First-principles data

HSE06-D3(BJ)//r2SCAN+rVV10 gives the reaction Ga* + 3 F* + SiH4(g) → Ga vacancy + GaHF2(g) + SiH3F(g) at a top Ga atom (originally bonded to 5 F) on GaF3(01-12) surface at its five-coordinated site (A = 2.01 nm² per surface cell) (remark: r2SCAN+rVV10 missed its lab check on which materials etch) a net reaction energy per atom removed of 3.42 eV.
HSE06-D3(BJ)//r2SCAN+rVV10 gives the reaction Fe* + 3 F* + HBr(g) → Fe vacancy + FeF2Br(g) + HF(g) at a top Fe atom (originally bonded to 5 F) on FeF3(01-12) surface at its five-coordinated site (A = 1.33 nm² per surface cell) (remark: r2SCAN+rVV10 missed its lab check on which materials etch) a net reaction energy per atom removed of 3.93 eV.
HSE06-D3(BJ)//r2SCAN+rVV10 gives the reaction Ba* + 2 F* + CO(g) → Ba vacancy + BaF2(CO)(g) at a top Ba atom (originally bonded to 7 F) on BaF2 (111) (A = 1.48 nm² per surface cell) (remark: not checked against measurements) a net reaction energy per atom removed of 5.65 eV.
rev-vdW-DF2//r2SCAN+rVV10 predicts that the reaction Zr* + 4 F* + 2 pyridine(g) → Zr vacancy + ZrF4(py)2(g) (py = pyridine) at a top Zr atom (originally bonded to 6 F) on non-crystalline ZrF4 (A = 1.39 nm² per surface cell) (remark: not checked against measurements; one site of one small amorphous model) has a net reaction energy per atom removed of 0.48 eV.
HSE06-D3(BJ)//r2SCAN+rVV10 predicts that the reaction Hf* + 4 F* + 2 Si(CH3)3(OCH3)(g) → HfF2(OCH3)2(g) + 2 SiF(CH3)3(g) at the added Hf atom (originally bonded to 6 F) on (100) HfF4 with one additional HfF4 unit (A = 1.52 nm² per surface cell) (remark: r2SCAN+rVV10 missed its lab check on which materials etch) has a net reaction energy per atom removed of 1.39 eV.
RPBE//r2SCAN+rVV10 gives the reaction La* + 3 Cl* + 2 HCOOH(g) → La vacancy + LaCl(HCOO)2(g) + 2 HCl(g) at a top La atom (originally bonded to 8 Cl) on LaCl3(10-10) (1.96 nm² cell) (remark: r2SCAN+rVV10 missed its lab check on which materials etch) a net reaction energy per atom removed of 2.08 eV.
rev-vdW-DF2//r2SCAN+rVV10 predicts that the reaction Y* + 3 F* + Hacac(g) → YF2(acac)(g) + HF(g) at the added Y atom (originally bonded to 6 F) on (010) YF3 with one additional YF3 unit (A = 1.66 nm² per surface cell) (remark: r2SCAN+rVV10 missed its lab check on which materials etch) has a net reaction energy per atom removed of 2.25 eV.
ωB97M-V//r2SCAN+rVV10 predicts that the reaction Y* + 3 HCl(g) + PEt3(g) → Y vacancy holding 3 H + YCl3(PEt3)(g) at a top Y atom (originally bonded to 5 O) on adsorbate-free Y2O3(111) (bixbyite) (A = 1.94 nm² per surface cell) (remark: not checked against measurements) has a net reaction energy per atom removed of -1.63 eV.
RPBE//r2SCAN+rVV10 gives the reaction Ga* + 3 HCl(g) + DME(g) → Ga vacancy holding 3 H + GaCl3(DME)(g) (DME = 1,2-dimethoxyethane) at a top Ga atom (originally bonded to 3 O) on bare β-Ga2O3(010) (1.37 nm² cell) (remark: not checked against measurements; the surface is metastable, as it has a lower form) a net reaction energy per atom removed of -4.33 eV.
HSE06-D3(BJ)//r2SCAN+rVV10 gives the etch reaction 1/2 Cr2O3(s) + 3 HCOOH(g) → Cr(HCOO)3(g) + 1.5 H2O(g) of bulk Cr2O3 (R-3c) (remark: only r2SCAN+rVV10 has a lab check's verdict; the last uptake includes an O atom's return to its site) a net reaction energy per atom removed of 0.86 eV.
HSE06-D3(BJ)//r2SCAN+rVV10 gives the etch reaction CuCl(s) + pyridine(g) → CuCl(py)(g) (py = pyridine) of bulk CuCl crystal (F-43m) (remark: only r2SCAN+rVV10 has a lab check's verdict) a net reaction energy per atom removed of 0.61 eV.
HSE06-D3(BJ)//r2SCAN+rVV10 gives the etch reaction SrF2(s) + 2 Hdmae(g) → Sr(dmae)2(g) + 2 HF(g) (dmae = 2-dimethylaminoethoxide) of bulk SrF2 crystal (Fm-3m) (remark: only r2SCAN+rVV10 has a lab check's verdict) a net reaction energy per atom removed of 5.18 eV.
r2SCAN+rVV10 predicts that the reaction Al* + 3 F* + 2 PEt3(g) → Al vacancy + AlF3(PEt3)2(g) at a top Al atom (originally bonded to 5 F) on α-AlF3(01-12) (CN = 5 site) (A = 1.92 nm² per surface cell) (remark: not checked against measurements) has a net reaction energy per atom removed of 3.22 eV.
ωB97M-V//r2SCAN+rVV10 gives the etch reaction NiF2(s) + 2 Hhfac(g) → Ni(hfac)2(g) + 2 HF(g) of bulk NiF2 crystal (P42/mnm) (remark: only r2SCAN+rVV10 has a lab check's verdict; a structure isn't fully relaxed; another spin state is close in energy) a net reaction energy per atom removed of 1.77 eV.
ωB97M-V//r2SCAN+rVV10 gives the reaction Hf* + 4 F* + Sn(acac)2(g) → Hf vacancy + HfF3(acac)(g) + SnF(acac)(g) at a top Hf atom (originally bonded to 6 F; already out on the surface, 6.3 Å from its lattice site) on fluorinated (-111)-oriented slab of monoclinic HfO2 with 18.3 × 10¹⁴ fluorine atoms per cm² (1.31 nm² supercell with the surface rebuilt) (remark: r2SCAN+rVV10 missed its lab check on which materials etch; the surface has many rebuilt forms, and lower ones may exist; the surface is metastable, as it has a lower form) a net reaction energy per atom removed of 2.06 eV.
r2SCAN+rVV10 gives the reaction Co* + 2 Cl* + 2 H2O(g) → Co vacancy + Co(OH)2(g) + 2 HCl(g) at a top Co atom (originally bonded to 5 Cl) on CoCl2 (10-14) (A = 1.49 nm² per surface cell) (remark: this method missed its lab check on which materials etch) a net reaction energy per atom removed of 4.50 eV.
rev-vdW-DF2//r2SCAN+rVV10 gives the reaction Sn* + 4 F* + HI(g) → Sn vacancy + SnF3I(g) + HF(g) at a top Sn atom (originally bonded to 5 O and 1 F) on fluorinated rutile SnO2(110) surface with F coverage of 9.3 nm⁻² (A = 1.29 nm² per surface cell) (remark: r2SCAN+rVV10 missed its lab check on which materials etch; sensitive to the slab's thickness) a net reaction energy per atom removed of 3.93 eV.
r2SCAN+rVV10 predicts that the reaction Hf* + 4 F* + 2 NH3(g) → Hf vacancy + HfF4(NH3)2(g) at a top Hf atom (originally bonded to 6 F) on non-crystalline HfOF2 (A = 1.39 nm² per surface cell) (remark: not checked against measurements; one site of one small amorphous model) has a net reaction energy per atom removed of 0.91 eV.
rev-vdW-DF2//r2SCAN+rVV10 predicts that the etch reaction CuCl2(s) + 2 CH3SH(g) → Cu(SCH3)2(g) + 2 HCl(g) of bulk CuCl2 crystal (C2/m) (remark: only r2SCAN+rVV10 has a lab check's verdict) has a net reaction energy per atom removed of 1.47 eV.
HSE06-D3(BJ)//r2SCAN+rVV10 gives the reaction Pb* + 2 F* + Zn(C2H5)2(g) → Pb vacancy + PbF(C2H5)(g) + ZnF(C2H5)(g) at a top Pb atom (originally bonded to 7 F) on β-PbF2(111) (1.35 nm² cell) (remark: r2SCAN+rVV10 missed its lab check on which materials etch; may include a rearrangement of the surface; the vacancy's form may be peculiar to r2SCAN+rVV10) a net reaction energy per atom removed of 3.48 eV.
ωB97M-V//r2SCAN+rVV10 gives the reaction Mn* + 2 Cl* + NMe3(g) → Mn vacancy + MnCl2(NMe3)(g) at a top Mn atom (originally bonded to 5 Cl) on MnCl2 (10-14) (A = 1.58 nm² per surface cell) (remark: not checked against measurements) a net reaction energy per atom removed of 1.84 eV.
rev-vdW-DF2//r2SCAN+rVV10 predicts that the reaction Sc* + 3 F* + 3 Htfac(g) → Sc vacancy + Sc(tfac)3(g) + 3 HF(g) (tfac = trifluoroacetylacetonate) at a top Sc atom (originally bonded to 5 F) on ScF3(100) surface at its five-coordinated site (A = 1.62 nm² per surface cell) (remark: r2SCAN+rVV10 missed its lab check on which materials etch; includes a rearrangement of the surface; the vacancy's form may be peculiar to r2SCAN+rVV10) has a net reaction energy per atom removed of 3.93 eV.
ωB97M-V//r2SCAN+rVV10 gives the etch reaction ZnF2(s) + DME(g) → ZnF2(DME)(g) (DME = 1,2-dimethoxyethane) of bulk ZnF2 crystal (P42/mnm) (remark: only r2SCAN+rVV10 has a lab check's verdict) a net reaction energy per atom removed of 1.57 eV.
ωB97M-V//r2SCAN+rVV10 gives the reaction Al* + 3 F* + 3 iPrOH(g) → Al vacancy + Al(OiPr)3(g) + 3 HF(g) at a top Al atom (originally bonded to 3 O and 3 F) on fluorinated α-Al2O3(0001), with 15.3 F per nm² (1.37 nm² cell) (remark: r2SCAN+rVV10 missed its lab check on which materials etch) a net reaction energy per atom removed of 6.08 eV.
rev-vdW-DF2//r2SCAN+rVV10 predicts that the reaction Cr* + 3 F* + Hhfac(g) → Cr vacancy + CrF2(hfac)(g) + HF(g) at a top Cr atom (originally bonded to 5 F) on CrF3(01-12) surface at its five-coordinated site (A = 1.27 nm² per surface cell) (remark: r2SCAN+rVV10 missed its lab check on which materials etch; includes a rearrangement of the surface; its electronic state is in doubt) has a net reaction energy per atom removed of 4.47 eV.
r2SCAN+rVV10 gives the etch reaction LiF(s) + Hacnac(g) → Li(acnac)(g) + HF(g) (acnac = 4-iminopent-2-en-2-olate) of bulk LiF crystal (Fm-3m) a net reaction energy per atom removed of 2.71 eV.
rev-vdW-DF2//r2SCAN+rVV10 gives the reaction La* + 3 F* + 2 CH3CN(g) → La vacancy + LaF3(CH3CN)2(g) at a top La atom (originally bonded to 9 F) on LaF3 (0001) (A = 1.33 nm² per surface cell) (remark: not checked against measurements) a net reaction energy per atom removed of 3.87 eV.
HSE06-D3(BJ)//r2SCAN+rVV10 gives the reaction Mg* + 2 F* + THF(g) → Mg vacancy + MgF2(THF)(g) at a top Mg atom (originally bonded to 5 F) on MgF2(110) (1.58 nm² cell) (remark: not checked against measurements) a net reaction energy per atom removed of 4.67 eV.
rev-vdW-DF2//r2SCAN+rVV10 predicts that the reaction Ag* + Cl* + pyridine(g) → Ag vacancy + AgCl(py)(g) (py = pyridine) at a top Ag atom (originally bonded to 4 Cl) on AgCl(100) (1.81 nm² cell) (remark: not checked against measurements; the whole slab distorted, so it may not be the real surface) has a net reaction energy per atom removed of 0.91 eV.
rev-vdW-DF2//r2SCAN+rVV10 gives the etch reaction SnF4(s) + 3 C2H6(g) → SnF(C2H5)3(g) + 3 HF(g) of bulk SnF4 (I4/mmm) (remark: only r2SCAN+rVV10 has a lab check's verdict) a net reaction energy per atom removed of 3.43 eV.
r2SCAN+rVV10 gives the reaction Pd* + 2 Cl* + CF3COOH(g) → Pd vacancy + PdCl(CF3COO)(g) + HCl(g) at a top Pd atom (originally bonded to 4 Cl) on α-PdCl2(110) surface (A = 1.55 nm² per surface cell) (remark: this method missed its lab check on which materials etch) a net reaction energy per atom removed of 5.42 eV.
HSE06-D3(BJ)//r2SCAN+rVV10 predicts that the reaction Ti* + 4 CH3COOH(g) → Ti vacancy holding 4 H + Ti(CH3COO)4(g) at a top Ti atom (originally bonded to 5 O) on anatase TiO2(101) without adsorbates (A = 1.55 nm² per surface cell) (remark: r2SCAN+rVV10 missed its lab check on which materials etch; the last uptake includes an O atom's return to its site) has a net reaction energy per atom removed of -0.44 eV.